Calculated properties

At the WC level, TiAgZn₂ (Fm3̄m) (lattice fixed to that of ZrAgZn₂) shows a D(E) averaged from about 0.2 eV below to about 0.2 eV above E_F of 0.692 states/eV per atom and a mean magnitude of the group velocity on the Fermi surface of 3.096 10⁵ m/s.

According to revTPSS, Rh₄AgLi (Pmmm) (+1.2% [010]/[001] shear strain) has a D(E) averaged from about 0.2 eV below to about 0.2 eV above E_F of 1.147 states/eV per atom.

According to DFT (LDA), BaSrAuZn (R3m) has a D(E) averaged from about 0.2 eV below to about 0.2 eV above E_F of 0.728 states/eV per atom and a mean magnitude of the group velocity on the Fermi surface of 4.277 10⁵ m/s.

At the LDA (VWN) level, ZrS (P4/nmm) (under biaxial strain of +2% in the (001) plane, other dimensions fixed) (remark: doubtful) shows a D(E) averaged from about 0.2 eV below to about 0.2 eV above E_F of 0.730 states/eV per atom and a mean magnitude of the group velocity on the Fermi surface of 4.688 10⁵ m/s.

At the TM level, Ag₂CuAsTe₄ (I4̄) (biaxial ε_∥ = -1%, (110) plane) shows a D(E) averaged from about 0.2 eV below to about 0.2 eV above E_F of 0.241 states/eV per atom.

According to AM05, orthorhombic OsB2 (Pmmn) (-1% biaxial strain in the (001) plane) has a D(E) averaged from about 0.2 eV below to about 0.2 eV above E_F of 0.199 states/eV per atom, an elastic strain energy of 4.190 meV/atom and an average in-plane stress (tensile positive) of -7.427 GPa.

At the hybrid DFT (HSE06) level, FeNi₂Ag (R3̄m) shows a D(E) averaged from about 0.2 eV below to about 0.2 eV above E_F of 0.336 states/eV per atom, a near-E_F spin polarization of -37.21 % and a largest atomic spin magnetic moment of 3.412 Bohr magnetons.

At the DFT-PBEsol level, InSbTe₄ (C2/m) shows a D(E) averaged from about 0.2 eV below to about 0.2 eV above E_F of 0.579 states/eV per atom, a G_H of 9.23 GPa, an aggregate Young's modulus Y (VRH) of 26.20 GPa, a ν (Hill average) of 0.419, a polycrystalline longitudinal sound velocity of 3.107 km/s and a S-wave velocity of the polycrystalline material of 1.158 km/s.

According to AM05, rock-salt ScN (Fm3̄m) has a D(E) averaged from about 0.2 eV below to about 0.2 eV above E_F of 0.027 states/eV per atom.

At the DFT-PBEsol level, AuAg₄In₃ (P6̄m2) (remark: doubtful) shows a D(E) averaged from about 0.2 eV below to about 0.2 eV above E_F of 0.343 states/eV per atom.

According to hybrid DFT (HSE06), NbRu₂CN₂ (Amm2) has a D(E) averaged from about 0.2 eV below to about 0.2 eV above E_F of 0.286 states/eV per atom.

At the r²SCAN+D3(BJ) level, TaWS₂Se₂ (P3m1) (under biaxial strain of +3% in the (0001) plane, other dimensions fixed) shows a D(E) averaged from about 0.2 eV below to about 0.2 eV above E_F of 0.441 states/eV per atom, an elastic strain energy of 27.82 meV/atom and an average in-plane stress (tensile positive) of 7.029 GPa.

According to DFT-PBEsol, Ba3MoSe6 (C2/m) has a D(E) averaged from about 0.2 eV below to about 0.2 eV above E_F of 0.394 states/eV per atom.

According to OFR2, AlHfZn (I4mm) (on the lattice of MgHfZn) has a D(E) averaged from about 0.2 eV below to about 0.2 eV above E_F of 0.542 states/eV per atom and a mean magnitude of the group velocity on the Fermi surface of 5.155 10⁵ m/s.

According to r²SCAN+D3(BJ), Cu₂Ga₃ (P3̄m1) (+0.75% axial strain in the [0001] direction) has a D(E) averaged from about 0.2 eV below to about 0.2 eV above E_F of 0.351 states/eV per atom.

According to DFT-PBEsol, In₂Al₂As₃Bi (R3m) has a D(E) averaged from about 0.2 eV below to about 0.2 eV above E_F of 0.163 states/eV per atom.

According to r²SCAN+SOC, Mo₄W₅ (P3̄m1) has a D(E) averaged from about 0.2 eV below to about 0.2 eV above E_F of 0.472 states/eV per atom.

According to vdW-DF-cx, YPt₆B₂ (P6/mmm) has a D(E) averaged from about 0.2 eV below to about 0.2 eV above E_F of 0.279 states/eV per atom.

At the DFT (r2SCAN) level, AuSiP2 (P-4m2) shows a D(E) averaged from about 0.2 eV below to about 0.2 eV above E_F of 0.389 states/eV per atom, a mean magnitude of the group velocity on the Fermi surface of 4.406 10⁵ m/s, an unscreened plasma energy averaged over polarisation directions of 3.471 eV, an ab-plane unscreened plasma frequency of 3.777 eV, a c-axis Drude plasma frequency of 2.761 eV and a ρ × λ (directional average) of 20.58 10⁻¹⁶ Ω m².

According to r²SCAN+SOC, Sr2Ru2NiIrAs4 (C222) has a D(E) averaged from about 0.2 eV below to about 0.2 eV above E_F of 0.551 states/eV per atom.

According to HISS, RuNi2Cu (P-6m2) (-1.5% uniaxial strain along [1-100]) has a D(E) averaged from about 0.2 eV below to about 0.2 eV above E_F of 0.574 states/eV per atom and a mean magnitude of the group velocity on the Fermi surface of 5.441 10⁵ m/s.

According to WC, Bi₂O₂Te (I4/mmm) (ε = +3% along [001], all other strain components zero) has a D(E) averaged from about 0.2 eV below to about 0.2 eV above E_F of 0.083 states/eV per atom.

At the MS1 level, Ta3Cr (P4/mmm) shows a D(E) averaged from about 0.2 eV below to about 0.2 eV above E_F of 1.157 states/eV per atom and a mean magnitude of the group velocity on the Fermi surface of 4.469 10⁵ m/s.

According to SOGGA11, V₂CSn MAX phase has a D(E) averaged from about 0.2 eV below to about 0.2 eV above E_F of 0.850 states/eV per atom, a G_H of 69.75 GPa, an aggregate Young's modulus Y (VRH) of 177.7 GPa, an elastic constant C11 of 219.0 GPa, an elastic constant C12 of 70.44 GPa and an elastic constant C13 of 93.40 GPa.

At the DFT-PBEsol level, Nb2RuMo2 (I4/mmm) shows a D(E) averaged from about 0.2 eV below to about 0.2 eV above E_F of 0.804 states/eV per atom, an unscreened plasma energy averaged over polarisation directions of 5.071 eV, an ab-plane unscreened plasma frequency of 5.351 eV, a c-axis Drude plasma frequency of 4.457 eV, a ρ × λ (directional average) of 9.771 10⁻¹⁶ Ω m² and a product of resistivity and electron mean free path in the ab plane of 8.803 10⁻¹⁶ Ω m².

At the hybrid DFT (HSE06) level, Cr₂N (P6₃/mmc) shows a D(E) averaged from about 0.2 eV below to about 0.2 eV above E_F of 0.666 states/eV per atom.

At the hybrid DFT (HSE06) level, ScHfIrAg (F-43m) (on the lattice of ScHfIrRh) shows a D(E) averaged from about 0.2 eV below to about 0.2 eV above E_F of 0.569 states/eV per atom and a mean magnitude of the group velocity on the Fermi surface of 4.403 10⁵ m/s.

At the hybrid DFT (HSE06) level, MoPt4 (I4/m) (+1% biaxial strain in the (001) plane) shows a D(E) averaged from about 0.2 eV below to about 0.2 eV above E_F of 0.635 states/eV per atom, an elastic strain energy of 3.260 meV/atom and an average in-plane stress (tensile positive) of 3.505 GPa.

At the DFT (LDA) level, HgSn₂Se₂Te (P3m1) shows a D(E) averaged from about 0.2 eV below to about 0.2 eV above E_F of 0.353 states/eV per atom.

At the r²SCAN+SOC level, ZrTa3Ga2 (Fmm2) shows a D(E) averaged from about 0.2 eV below to about 0.2 eV above E_F of 0.487 states/eV per atom.

According to DFT-PBEsol, TiNbAu (P4/nmm) (at 16 GPa) has a D(E) averaged from about 0.2 eV below to about 0.2 eV above E_F of 0.856 states/eV per atom.

At the DFT-PBEsol level, Ti₂InC MAX phase (ε = -2.25% along [0001], all other strain components zero) shows a D(E) averaged from about 0.2 eV below to about 0.2 eV above E_F of 0.302 states/eV per atom, an elastic strain energy of 6.495 meV/atom and a uniaxial stress σ (positive in tension) of -6.413 GPa.